Computed values

TiN(100) (clean surface), reaction Ru(tmm)(CO)3 → Ru(tmm)(CO)2* + CO* (Ru(tmm)(CO)3 = tricarbonyl(trimethylenemethane)ruthenium) at a full inhibitor layer of ethanol (bound by EtOH → C2H5O* + ½ H2; 6.7 per nm²), 1.78 nm² periodic slab, gas held at 10 Pa; transition-state theory on rev-vdW-DF2//r2SCAN+rVV10 (remark: not checked against measurements; with estimated vibrations); log k<sub>b</sub> (base 10, backward reaction, s⁻¹) at 250 °C 0.4
bare W(110), reaction MoCl5 → MoCl4* + Cl* at a full inhibitor layer of 1,2,4-triazole (bound by triazole → C2H3N3*; 2.7 per nm²), 1.48 nm² cell, gas at 10 Pa; transition-state theory on optB88-vdW//r2SCAN+rVV10 (remark: not checked against measurements; an unconfirmed saddle; the inhibitors move aside, over an unknown barrier; with estimated vibrations); log k<sub>b</sub> (base 10, backward reaction, s⁻¹) at 400 °C 10.7; log10 of the reactive sticking probability at 400 °C 0.0
amorphous TiO2 with 4.1 OH per nm², reaction O-[C3H9Si]* + HfCl4 → O-HfCl3* + [C3H9Si]Cl at a full inhibitor layer of (dimethylamino)trimethylsilane (bound by SiMe3(NMe2) + H* → SiC3H9* + C2H7N; 3.4 per nm²), 1.46 nm² cell, gas at 10 Pa; transition-state theory on ωB97M-V//r2SCAN+rVV10 (remark: not checked against measurements; from a constrained structure, not a true saddle; includes a rearrangement of the surface; one patch of a glass that a learned potential made; the top may be a constrained point on the way into the layer; with estimated vibrations); log k<sub>b</sub> (base 10, backward reaction, s⁻¹) at 250 °C 1.1
bare Ru(0001), reaction AlMe3 → AlMe2* + Me* (AlMe3 = trimethylaluminium) at a full inhibitor layer of aniline (bound by aniline → C6H6N* + ½ H2; 1.9 per nm²), less one molecule per cell,, 1.57 nm² cell, gas at 10 Pa; transition-state theory on rev-vdW-DF2//r2SCAN+rVV10 (remark: not checked against measurements; other bonds change too; with estimated vibrations); log k<sub>b</sub> (base 10, backward reaction, s⁻¹) at 250 °C 10.3; log10 of the reactive sticking probability at 250 °C 0.0
amorphous Si<sub>3</sub>N<sub>4</sub> with 4.3 NH<sub>2</sub> and 4.3 NH per 100 Å² of surface, reaction BuNH2 → C4H11N* (in which the surface's N-Si bond parts; BuNH2 = butylamine), 1.16 nm² periodic slab, gas held at 10 Pa; transition-state theory on r2SCAN+rVV10 (remark: this method missed its lab check on sticking probabilities; its edge-sharing tetrahedra may be unusually reactive; one patch of a glass that a learned potential made; other bonds change too; the slab has a lower form); log k<sub>b</sub> (base 10, backward reaction, s⁻¹) at 250 °C -1.6
AlN(0001) with θ(NH<sub>2</sub>) = 0.75 and θ(NH<sub>3</sub>) = 0.25 per top-layer Al atom, reaction N-H* + SiMe2(NMe2)2 → N-SiMe2(NMe2)* + HNMe2 (SiMe2(NMe2)2 = bis(dimethylamino)dimethylsilane), 1.00 nm² periodic slab, gas held at 10 Pa; transition-state theory on optB88-vdW//r2SCAN+rVV10 (remark: r2SCAN+rVV10 missed its lab check on sticking probabilities; includes a surface proton's move; the polar slab has an unscreened field); log k<sub>b</sub> (base 10, backward reaction, s⁻¹) at 250 °C -5.7
wurtzite CoO(0001) with 5.7 bridging OH per nm² (a model of cobalt's native oxide), reaction [C5H7O2]* + HfCl4 → Cl* + [C5H7O2]HfCl3* at a full inhibitor layer of acetylacetone (enol) (bound by Hacac + OH* → C5H7O2* + H2O; 2.8 per nm²), 1.40 nm² cell, gas at 10 Pa; transition-state theory on optB88-vdW//r2SCAN+rVV10 (remark: not checked against measurements; from a constrained structure, not a true saddle; other bonds change too; this method nearly closes the oxide's gap; with estimated vibrations); log k<sub>b</sub> (base 10, backward reaction, s⁻¹) at 250 °C 1.3
amorphous HfO<sub>2</sub> substrate with 6.7 OH sites per square nanometer bearing the surface-bound MoOCl<sub>3</sub> and Cl fragments of a dissociated MoOCl<sub>4</sub> molecule, reaction MoOCl3* + H2 → MoHOCl2* + HCl, 1.19 nm² periodic slab, gas held at 10 Pa; transition-state theory on r2SCAN+rVV10 (remark: not checked against measurements; a lower path may exist; one patch of a glass that a learned potential made; other bonds change too; the precursor's own reaction is doubtful; the reference surface relaxed to a lower form); log k<sub>b</sub> (base 10, backward reaction, s⁻¹) at 250 °C 7.1
amorphous Al<sub>2</sub>O<sub>3</sub> surface with an OH density of 7.2 nm⁻², reaction O-H* + MoO2Cl2 → O-MoO2Cl* + HCl at a full inhibitor layer of 2,2,6,6-tetramethyl-3,5-heptanedione (enol) (bound by Hthd + OH* → C11H19O2* + H2O; 1.8 per nm²), 1.11 nm² periodic slab, gas held at 10 Pa; transition-state theory on optB88-vdW//r2SCAN+rVV10 (remark: not checked against measurements; one patch of a glass that a learned potential made; the slab has a lower form; with estimated vibrations); log k<sub>b</sub> (base 10, backward reaction, s⁻¹) at 400 °C 10.0
Co (0001), bare, reaction C4H9S* + H2O → BuSH + OH* at a full inhibitor layer of butanethiol (bound by BuSH → C4H9S* + ½ H2; 6.1 per nm²), 1.47 nm² periodic slab, gas held at 10 Pa; transition-state theory on r2SCAN+rVV10 (remark: this method missed its lab check on layers' densities and losses; a higher saddle may lie on the way); log k<sub>b</sub> (base 10, backward reaction, s⁻¹) at 250 °C 12.1; log10 of the reactive sticking probability at 250 °C -16.0
amorphous MoO3 with 4.1 OH per nm² (a model of molybdenum's native oxide), reaction [C2H3O2]* + Hf(NMe2)4 → NMe2* + [C2H3O2]Hf(NMe2)3* (Hf(NMe2)4 = tetrakis(dimethylamido)hafnium) at a full inhibitor layer of acetic acid (bound by AcOH + OH* → C2H3O2* + H2O; 4.1 per nm²), 1.46 nm² cell, gas at 10 Pa; transition-state theory on rev-vdW-DF2//r2SCAN+rVV10 (remark: not checked against measurements; a lower path may exist; from a constrained structure, not a true saddle; one patch of a glass that a learned potential made; the reference layer relaxed to a lower form; with estimated vibrations); log k<sub>b</sub> (base 10, backward reaction, s⁻¹) at 250 °C 12.2
Mo (110), bare, reaction Mo(CO)6 → Mo(CO)5* + CO* at a full inhibitor layer of butanethiol (bound by BuSH → C4H9S* + ½ H2; 5.9 per nm²), less one molecule per cell,, 1.54 nm² periodic slab, gas held at 10 Pa; transition-state theory on rev-vdW-DF2//r2SCAN+rVV10 (remark: not checked against measurements; a higher saddle may lie on the way; from a constrained structure, not a true saddle; the inhibitors move aside, over an unknown barrier; with estimated vibrations); log k<sub>b</sub> (base 10, backward reaction, s⁻¹) at 250 °C 11.2; log10 of the forward turnover frequency in s⁻¹ at 250 °C, neglecting the reverse reaction 4.2